Crystal & Symmetry & System & lab value & Method & WF [eV] \\
\hline
orthorhombic Th2VN3 (thorium vanadium nitride) & Immm & (013) face & - & DFT (r2SCAN) & 3.3 \\
tetragonal Y2MgGa2 intermetallic & P4/mbm & (201) face & - & DFT-PBE & 3.7 \\
orthorhombic CrIr intermetallic & Pmma & (100) face, ISPIN = 1 & - & DFT (r2SCAN) & 5.0 \\
monoclinic OsGe2 (osmium germanide) & C2/m & (110) face & - & r2SCAN+rVV10 & 4.8 \\
tetragonal Zr2Ga intermetallic & I4/mcm & (112) face & - & DFT (r2SCAN) & 3.5 \\
tetragonal Ba2Zn intermetallic & I4/mmm & (001) face & - & r2SCAN+rVV10 & 2.7 \\
(01-12)-oriented trigonal YNb2CN2 surface & P-3m1 & - & - & DFT-PBE & 2.6 \\
(20-21)-oriented omega-Hf surface & - & - & Hf (P63/mmc): work function = 3.9 eV (commercially pure, 0.2-3% Zr) & DFT (r2SCAN) & 3.3 \\
tetragonal NbPtAu intermetallic & P4/nmm & (001) face & - & DFT (r2SCAN) & 5.3 \\
orthorhombic TiIrGe (titanium iridium germanide) & Pnma & (101) face & - & DFT (r2SCAN) & 4.2 \\
hexagonal BaLa2Cu6 intermetallic & P6/mmm & (10-13) face & - & DFT (r2SCAN) & 3.0 \\
KAc4AsTe4 & R-3m & (0001) surface & - & DFT (r2SCAN) & 0.9 \\
trigonal BiO2 (bismuth oxide) & P-3m1 & (0001) face & - & DFT-PBE & 6.2 \\
cubic CaYPt2 intermetallic & Fm-3m & (110) face & - & DFT (r2SCAN) & 3.0 \\
(10-10)-oriented alpha-La surface & - & - & La (P63/mmc): work function = 3.3 eV (value at 0 K) & DFT-PBE & 3.0 \\
tetragonal Na2Au intermetallic & I4/mcm & (110) face, alternative termination & - & DFT-PBE & 2.4 \\
orthorhombic ThHf2Bi intermetallic & Cmcm & (131) face & - & DFT (r2SCAN) & 3.8 \\
orthorhombic CaBi2 intermetallic & Cmcm & (010) face & - & DFT-PBE & 3.6 \\
tetragonal BaAgAs (barium silver arsenide) & P4/nmm & (001) face & - & r2SCAN+rVV10 & 1.7 \\
tetragonal CaW2Al4 intermetallic & I4/mmm & (112) face & - & DFT (r2SCAN) & 3.9 \\
trigonal LiThCu2P2 (lithium thorium copper phosphide) & P-3m1 & (01-12) face & - & DFT (r2SCAN) & 3.3 \\
hexagonal LiBaPt intermetallic & P63/mmc & (10-12) face & - & DFT-PBE & 2.8 \\
rhombohedral LiRuGe (lithium ruthenium germanide) & R-3m & (0001) face & - & DFT (r2SCAN) & 2.7 \\
orthorhombic AcRh2B2 (actinium rhodium boride) & Fddd & (010) face & - & DFT (r2SCAN) & 3.6 \\